Simulation summary

transition-state theory on rev-vdW-DF2//r²SCAN+rVV10 run on bare (110) face of tungsten, reaction [C7H5O]* + MoCl5 → Cl* + [C7H5O]MoCl4* at a full inhibitor layer of benzaldehyde (bound by benzaldehyde → C7H5O* + ½ H2; 2.0 per nm²), 1.48 nm² surface unit cell, gas-phase pressure of 10 Pa (remark: not checked against measurements; with estimated vibrations) finished: Arrhenius activation energy of the reaction from the adsorbed state (400 °C) = 1.05 eV, log10 of the rate constant of the reaction from the adsorbed state in s⁻¹ (400 °C) = 5.3, log10 of the reverse rate constant in s⁻¹ (400 °C) = 3.8, log10 of the forward rate per site in s⁻¹, ignoring the reverse reaction (400 °C) = 3.4
transition-state theory on HSE06-D3(BJ)//r²SCAN+rVV10 run on amorphous SiO2 film surface with an areal OH density of 4.1/nm², reaction O-H* + HfCp(NMe2)3 → O-Hf(C5H5)(NMe2)2* + HNMe2 (HfCp(NMe2)3 = (cyclopentadienyl)tris(dimethylamido)hafnium) at a full inhibitor layer of 2,2,6,6-tetramethyl-3,5-heptanedione (enol) (bound by Hthd + OH* → C11H19O2* + H2O; 1.4 per nm²), 1.45 nm² surface unit cell, gas-phase pressure of 10 Pa (remark: not checked against measurements; one patch of a glass that a learned potential made; the reference layer relaxed to a lower form; the slab has a lower form; with estimated vibrations) finished: Arrhenius activation energy of the reaction from the adsorbed state (250 °C) = 1.45 eV, log10 of the rate constant of the reaction from the adsorbed state in s⁻¹ (250 °C) = -4.4, log10 of the reverse rate constant in s⁻¹ (250 °C) = 9.8, log10 of the reaction probability per collision (250 °C) = -15.7
transition-state theory on r²SCAN+rVV10 run on bare Ru(0001), reaction Ru(EtCp)(dmpd) → C14H19Ru* + H* (by C-H scission; Ru(EtCp)(dmpd) = (2,4-dimethylpentadienyl)(ethylcyclopentadienyl)ruthenium) at a full inhibitor layer of trimethoxy(propyl)silane (bound by Si(nPr)(OMe)3 → SiC6H15O3* + ½ H2; 1.9 per nm²), less one molecule per cell,, 1.57 nm² cell, gas at 10 Pa (remark: not checked against measurements; with estimated vibrations) finished: Arrhenius activation energy of the reaction from the adsorbed state (250 °C) = 0.21 eV, log10 of the prefactor of the reaction from the adsorbed state in s⁻¹ (250 °C) = 13.1, log10 of the rate constant of the reaction from the adsorbed state in s⁻¹ (250 °C) = 11.1, log10 of the reverse rate constant in s⁻¹ (250 °C) = 6.5, log10 of the reaction probability per collision (250 °C) = 0.0
transition-state theory on optB88-vdW//r²SCAN+rVV10 run on amorphous Al2O3 film surface with an areal OH density of 7.2/nm², reaction O-H* + Mo(NtBu)2(NMe2)2 → O-Mo(NtBu)2(NMe2)* + HNMe2 (Mo(NtBu)2(NMe2)2 = bis(tert-butylimido)bis(dimethylamido)molybdenum) at a full inhibitor layer of (dimethylamino)trimethylsilane (bound by SiMe3(NMe2) + H* → SiC3H9* + C2H7N; 2.7 per nm²), less one molecule per cell,, 1.11 nm² surface unit cell, gas-phase pressure of 10 Pa (remark: not checked against measurements; crowded by its periodic images; from a constrained structure, not a true saddle; one patch of a glass that a learned potential made; the slab has a lower form; the true top may be higher; with estimated vibrations) finished: Arrhenius activation energy of the reaction from the adsorbed state (250 °C) = 0.91 eV, log10 of the rate constant of the reaction from the adsorbed state in s⁻¹ (250 °C) = 1.4
transition-state theory on r²SCAN+rVV10 run on bare (110) face of molybdenum, reaction [C6H5N]H* + TaCl5 → [C6H5N]TaCl4* + HCl at a full inhibitor layer of aniline (bound by aniline → C6H6N* + ½ H2; 2.6 per nm²), 1.54 nm² surface unit cell, gas-phase pressure of 10 Pa (remark: not checked against measurements; with estimated vibrations) finished: Arrhenius activation energy of the reaction from the adsorbed state (400 °C) = 1.26 eV, log10 of the prefactor of the reaction from the adsorbed state in s⁻¹ (400 °C) = 13.2, log10 of the rate constant of the reaction from the adsorbed state in s⁻¹ (400 °C) = 3.8, log10 of the reverse rate constant in s⁻¹ (400 °C) = 8.5, Arrhenius activation energy of desorption of the gaseous product (400 °C) = 0.39 eV, log10 of the prefactor of desorption of the gaseous product in s⁻¹ (400 °C) = 15.2
transition-state theory on HSE06-D3(BJ)//r²SCAN+rVV10 run on amorphous HfO2 with 6.7 OH per nm², reaction O-H* + ZrCl4 → O-ZrCl3* + HCl, 1.19 nm² cell, gas at 10 Pa (remark: r2SCAN+rVV10 missed its lab check on sticking probabilities; includes a surface proton's move; one patch of a glass that a learned potential made; with estimated vibrations) finished: Arrhenius activation energy of the reaction from the adsorbed state (250 °C) = 0.94 eV, log10 of the rate constant of the reaction from the adsorbed state in s⁻¹ (250 °C) = 3.8, log10 of the reverse rate constant in s⁻¹ (250 °C) = 11.2
transition-state theory on rev-vdW-DF2//r²SCAN+rVV10 run on β-Si3N4(0001) with 6.0 × 10¹⁴ cm⁻² OH and 6.0 × 10¹⁴ cm⁻² NH, reaction O-H* + butanal → O-(butanal·H)*, 1.50 nm² surface unit cell, gas-phase pressure of 10 Pa (remark: this method missed its lab check on sticking probabilities; an unconfirmed saddle; the slab has a lower form; with estimated vibrations) finished: Arrhenius activation energy of the reaction from the adsorbed state (250 °C) = 0.81 eV, log10 of the rate constant of the reaction from the adsorbed state in s⁻¹ (250 °C) = 3.3, log10 of the reverse rate constant in s⁻¹ (250 °C) = 5.2, log10 of the forward rate per site in s⁻¹, ignoring the reverse reaction (250 °C) = -3.4
transition-state theory on optB88-vdW//r²SCAN+rVV10 run on amorphous TiO2 with 4.1 OH per nm², reaction O-H* + HfCl4 → O-HfCl3* + HCl at a full inhibitor layer of bis(dimethylamino)dimethylsilane (bound by SiMe2(NMe2)2 + H* → SiC4H12N* + C2H7N; 2.0 per nm²), 1.46 nm² cell, gas at 10 Pa (remark: not checked against measurements; from a constrained structure, not a true saddle; one patch of a glass that a learned potential made; the products lie above the transition state; with estimated vibrations) finished: Arrhenius activation energy of the reaction from the adsorbed state (250 °C) = 0.53 eV, log10 of the rate constant of the reaction from the adsorbed state in s⁻¹ (250 °C) = 8.0, log10 of the reaction probability per collision (250 °C) = -0.1
transition-state theory on r²SCAN+rVV10 run on bare TiN(100), reaction Ru(chd)(CO)3 → Ru(chd)(CO)2* + CO* (Ru(chd)(CO)3 = tricarbonyl(1,3-cyclohexadiene)ruthenium) at a full inhibitor layer of acetic acid (bound by AcOH → C2H3O2* + ½ H2; 5.6 per nm²), less one molecule per cell,, 1.78 nm² cell, gas at 10 Pa (remark: not checked against measurements; from a constrained structure, not a true saddle; with estimated vibrations) finished: Arrhenius activation energy of the reaction from the adsorbed state (250 °C) = 1.47 eV, log10 of the prefactor of the reaction from the adsorbed state in s⁻¹ (250 °C) = 13.1, log10 of the rate constant of the reaction from the adsorbed state in s⁻¹ (250 °C) = -1.1, log10 of the forward rate per site in s⁻¹, ignoring the reverse reaction (250 °C) = -4.5